Simulation summary

rhombohedral Mg₂Cd₃S₃Se₂ (space group R3m), +3% biaxial strain in the (0001) plane, other dimensions held | r2SCAN | energy relative to the unstrained cell 17.27 meV/atom | mean in-plane stress, positive in tension 3.381 GPa
GaAlB2N4 (space group Pm), +1.5% biaxial strain in the (010) plane | r2SCAN-L | energy relative to the unstrained cell 7.644 meV/atom | mean in-plane stress, positive in tension 9.624 GPa
trigonal calcium magnesium antimonide CaMg₂Sb₂ (space group P3̄m1), +1% uniaxial strain along [11-20] | SG4 | energy relative to the unstrained cell 0.555 meV/atom | uniaxial stress, positive in tension 0.657 GPa
trigonal InGa₃Te₃Se (space group P3m1), +1.5% biaxial strain in the (0001) plane, other dimensions held | rVV10 | energy relative to the unstrained cell 3.282 meV/atom | mean in-plane stress, positive in tension 1.103 GPa
Mg2Hg5S7 (space group R3m), +3% shear strain between [0001] and [1-100] | PET-OMAD-S (machine-learned potential) | energy relative to the unstrained cell 0.894 meV/atom | shear stress 0.394 GPa
trigonal barium strontium niobium oxide Ba₃SrNb₂O₉ (space group P3̄m1), -3% biaxial strain in the (10-10) plane | SevenNet-0 (machine-learned potential) | energy relative to the unstrained cell 13.88 meV/atom | mean in-plane stress, positive in tension -4.584 GPa
rhombohedral sodium lithium bismuth bromide NaLi₂BiBr₆ (space group R3̄), +2.25% biaxial strain in the (0001) plane | r2SCAN+SOC | energy relative to the unstrained cell 3.467 meV/atom | mean in-plane stress, positive in tension 0.812 GPa
monoclinic In₂Al₂N₃P (space group Cm), +1.5% uniaxial strain along [001], other dimensions held | LDA | energy relative to the unstrained cell 2.238 meV/atom | uniaxial stress, positive in tension 3.218 GPa
orthorhombic cobalt monoboride (CoB) (space group Pnma), -1.6% biaxial strain in the (001) plane | MACE-MPA-0 (machine-learned potential) | energy relative to the unstrained cell 6.047 meV/atom | mean in-plane stress, positive in tension -7.907 GPa
rhombohedral indium gallium aluminum nitride In₃GaAlN₅ (space group R3m), -3% biaxial strain in the (10-10) plane | r2SCAN | energy relative to the unstrained cell 23.43 meV/atom | mean in-plane stress, positive in tension -9.274 GPa
aluminum arsenide (AlAs), +0.75% biaxial strain in the (001) plane | PBEsol | energy relative to the unstrained cell 0.818 meV/atom | mean in-plane stress, positive in tension 0.785 GPa
cubic Al₄N₃P (space group P4̄3m), +2.25% biaxial strain in the (001) plane | vdW-DF-cx | energy relative to the unstrained cell 7.564 meV/atom | mean in-plane stress, positive in tension 4.110 GPa
trigonal AlSiCN (space group P3m1), +2.4% biaxial strain in the (0001) plane, other dimensions held | CHGNet 0.3.0+D3(BJ) (machine-learned potential) | energy relative to the unstrained cell 15.46 meV/atom | mean in-plane stress, positive in tension 8.992 GPa
tetragonal tin lead silicide Sn₂PbSi (space group I4̄2d), -1% uniaxial strain along [110] | HSE06 | energy relative to the unstrained cell 0.764 meV/atom | uniaxial stress, positive in tension -0.762 GPa
cubic Ag₃Ga intermetallic (space group Pm3̄m), +0.8% biaxial strain in the (111) plane | PET-OMat-S (machine-learned potential) | energy relative to the unstrained cell 0.927 meV/atom | mean in-plane stress, positive in tension 1.023 GPa
tetragonal yttrium scandium indium nitride Y₂ScInN₄ (space group P4/mmm), -1.5% biaxial strain in the (001) plane | optB86b-vdW | energy relative to the unstrained cell 7.549 meV/atom | mean in-plane stress, positive in tension -6.049 GPa
tetragonal magnesium boron nitride (Mg₃BN₃) (space group P4/mmm), +2% biaxial strain in the (001) plane, other dimensions held | r2SCAN | energy relative to the unstrained cell 7.473 meV/atom | mean in-plane stress, positive in tension 5.650 GPa
t-selenium, +4.5% biaxial strain in the (0001) plane, other dimensions held | rev-vdW-DF2 | energy relative to the unstrained cell 10.43 meV/atom | mean in-plane stress, positive in tension 1.345 GPa
rhombohedral Ca₄N₂ClI (space group R3̄m), +1.2% biaxial strain in the (11-20) plane | SevenNet-l3i5 (machine-learned potential) | energy relative to the unstrained cell 1.987 meV/atom | mean in-plane stress, positive in tension 1.225 GPa
orthorhombic gallium monochloride (GaCl) (space group Cmcm), +1.6% uniaxial strain along [001], other dimensions held | r2SCAN+D3(BJ) (remark: doubtful: it relaxed to a cell whose proportions differ from the given one's by over 8%) | energy relative to the unstrained cell 1.067 meV/atom | uniaxial stress, positive in tension 1.354 GPa
rhombohedral InAl₅N₄As₂ (space group R3), +0.8% biaxial strain in the (0001) plane | r2SCAN | energy relative to the unstrained cell 1.661 meV/atom | mean in-plane stress, positive in tension 2.089 GPa
AgCu2PS4 (space group Pmn21), -0.8% biaxial strain in the (001) plane | PET-OMat-S (machine-learned potential) | energy relative to the unstrained cell 0.995 meV/atom | mean in-plane stress, positive in tension -1.052 GPa
trigonal ordered Zr₀.₅Ti₀.₅S₂ (space group P3̄m1), -2.25% biaxial strain in the (0001) plane, other dimensions held | r2SCAN+D3(BJ) | energy relative to the unstrained cell 13.04 meV/atom | mean in-plane stress, positive in tension -4.410 GPa
3R delafossite YCuO₂, +1.6% biaxial strain in the (0001) plane | PET-OMAD-S+D3(BJ) (machine-learned potential) | energy relative to the unstrained cell 4.722 meV/atom | mean in-plane stress, positive in tension 3.124 GPa
cubic tantalum iridium germanide TaIrGe (space group F4̄3m), +2.4% biaxial strain in the (110) plane, other dimensions held | r2SCAN | energy relative to the unstrained cell 29.64 meV/atom | mean in-plane stress, positive in tension 10.57 GPa
T′-lanthanum cuprate, -1% biaxial strain in the (001) plane | PET-OMAD-S (machine-learned potential) | energy relative to the unstrained cell 2.208 meV/atom | mean in-plane stress, positive in tension -1.702 GPa
CdPbF6 (space group R-3), +3% biaxial strain in the (0001) plane, other dimensions held | LDA | energy relative to the unstrained cell 5.815 meV/atom | mean in-plane stress, positive in tension 1.919 GPa
NiAs-type MgTe (space group P63/mmc), +3% biaxial strain in the (11-20) plane | MACE-MPA-0 (machine-learned potential) | energy relative to the unstrained cell 12.66 meV/atom | mean in-plane stress, positive in tension 2.401 GPa
orthorhombic NiGe (space group Pnma), +3% uniaxial strain along [010] | rev-vdW-DF2 (remark: doubtful) | energy relative to the unstrained cell 2.646 meV/atom
TaP (space group I41md), +1.6% biaxial strain in the (001) plane | r2SCAN | energy relative to the unstrained cell 10.15 meV/atom | mean in-plane stress, positive in tension 6.407 GPa
Cd2HgSeTe2 (space group Cm), +1.12% shear strain between [001] and [010] | PET-OMat-S (machine-learned potential) | energy relative to the unstrained cell 0.271 meV/atom | shear stress 0.223 GPa
monoclinic K₂CaIBr₃ (space group Cm), +2% uniaxial strain along [010] | r2SCAN | energy relative to the unstrained cell 1.302 meV/atom | uniaxial stress, positive in tension 0.592 GPa